| formula | symmetry | system | theory | remark | result |
|---|---|---|---|---|---|
| Ta8CaPd7 | Cm | middle pair | DFT-r2SCAN | - | binding energy E_b of the defect pair (negative for attraction) -0.361 eV |
| Ni7Pd4Fe | P2/m, No. 10 | - | DFT-r2SCAN | - | atomic volume 12.3 Å³/atom |
| CuHfSc | P4/nmm, No. 129 | (100) slab, 7.8 Å thin film | DFT-r2SCAN | - | near-Fermi-level density of states (DOS, window half-width ≈ 0.2 eV) 1.189 states/eV per atom |
| La2Mg6Ge3 | P-62m, No. 189 | - | r2SCAN+SOC | - | near-Fermi-level density of states (DOS, window half-width ≈ 0.4 eV) 0.191 states/eV per atom |
| Nb2S | P4/nmm, No. 129 | (100) slab, 6.7 Å thin film | DFT-PBEsol | - | near-Fermi-level density of states (DOS, window half-width ≈ 0.2 eV) 1.131 states/eV per atom |
| PdZr2Ge2 | C2/m, No. 12 | neutral germanium-site vacancy (V_Ge) (next to 1 Ge, 3 Pd and 5 Zr), supercell size: 30 atoms | DFT-r2SCAN | - | average nearest-neighbor outward relaxation at the defect site -0.106 Å; largest displacement of a host atom 0.362 Å |
| V2S3 | P-1, No. 2 | - | DFT-HSE06 | doubtful | near-Fermi-level density of states (DOS, window half-width ≈ 0.4 eV) 0.073 states/eV per atom; DOS spin polarization near E_F 97.52 %; maximum site-projected spin moment 1.941 Bohr magnetons |
| RhNb | Pmma, No. 51 | (110) slab, 5.1 Å thin film | DFT-PBEsol | - | γ_surf 2.78 J/m^2 |
| Cu4CoZr | F-43m, No. 216 | neutral antisite zirconium on the cobalt sublattice (Zr_Co), supercell size: 24 atoms | PBEsol+DMFT | - | maximum dynamically screened moment of a d shell in the paramagnetic state 0.626 Bohr magnetons; largest unscreened (instantaneous) d-shell local moment 1.535 Bohr magnetons |
| Ga2AuPt2 | P4/mbm, No. 127 | (100) slab, 3.7 Å thin film | MS-B86bl | doubtful | WF 4.72 eV |
| MnPbNa2Br6 | R3, No. 146 | neutral bromine-site vacancy (V_Br) (site 2 of 2), supercell size: 30 atoms | r2SCAN+rVV10 | - | computed largest spacing between adjacent energy levels near the Fermi level 1.807 eV; computed HOMO-LUMO energy gap ΔE_HL 0.905 eV |
| ZnHg2Te3 | I-4m2, No. 119 | - | DFT-PBEsol | - | bulk modulus 44 GPa |
| BiCaSrKO5 | Imm2, No. 44 | - | DFT-HSE06 | - | mass density 5.207 g/cc; mean NN distance 2.242 Å; lattice parameter a 4.177 Å; cell parameter along the b axis 6.138 Å; lattice constant c 11.34 Å; average bond length from Sr to its 7 closest atoms 2.578 Å |
| KAsF6 | R-3m, No. 166 | (11-20) slab, 7.5 Å thin film | DFT-HSE06 | - | mean NN distance 1.870 Å; vertical distance between the film's topmost and bottommost nuclei 6.342 Å; smallest interatomic separation 1.717 Å |
| TiGeO4 | Pmc21 | N substituting for O (next to 2 Ge and 1 Ti), 1 in 16 | DFT-HSE06 | doubtful | computed largest spacing between adjacent energy levels near the Fermi level 2.763 eV |
| Ga4Zn3PtSr2 | C222, No. 21 | gold atom occupying a zinc lattice site (Au_Zn) (5-fold site), substitution level 1/9 | vdW-DF-cx | doubtful: it includes the strain energy of another functional's geometry | energy of substitution -0.52 eV |
| Hg2MgSeTe2 | Cm, No. 8 | (010) slab, 6.8 Å thin film | PET-MAD-S 1.6 (machine-learned potential) | - | γ_surf 0.28 J/m^2 |
| GaIn2As2Sb | I-4m2, No. 119 | (100) slab, 10.7 Å thin film | DFT-r2SCAN | - | E_vac − E_VBM 4.76 eV |
| ordered Ga0.125Al0.875P | P3m1, No. 156 | neutral antisite aluminum on the gallium sublattice (Al_Ga), supercell size: 64 atoms | DFT-PBEsol | - | computed largest spacing between adjacent energy levels near the Fermi level 1.627 eV; computed HOMO-LUMO energy gap ΔE_HL 1.627 eV |
| ordered Cs0.5K0.5C | Pnma, No. 62 | (010) slab, 8.8 Å thin film | DFT-PBEsol | - | computed electronic band gap 2.51 eV |
| Nb2TaC3 | C2/m, No. 12 | phosphorus atom occupying a carbon lattice site (P_C) (site 1 of 2), substitution level 1/18 | HISS | - | near-Fermi-level density of states (DOS, window half-width ≈ 0.4 eV) 0.263 states/eV per atom |
| Y2FrF7 | Cmmm, No. 65 | oxygen atom occupying a fluorine lattice site (O_F) (site 2 of 3), substitution level 1/21 | EV93 | doubtful: differences from other cells or methods may come from unequal k-meshes, smearings or other settings | maximum site-projected spin moment 0.727 Bohr magnetons |
| AuCo2Sc4 | - | film, in (0001) orientation,, around 14 Å in thickness, indices relative to the ordered structure's axes, outermost Sc exchanged for Y | DFT-HSE06 | - | WF 2.32 eV |
| Sc2Cr2CSi2 | C2/m | (100) surface, 4.2 Å film | DFT-r2SCAN | doubtful: the cell isn't fully relaxed | near-Fermi-level density of states (DOS, window half-width ≈ 0.2 eV) 0.584 states/eV per atom; DOS spin polarization near E_F 42.46 %; maximum site-projected spin moment 2.953 Bohr magnetons |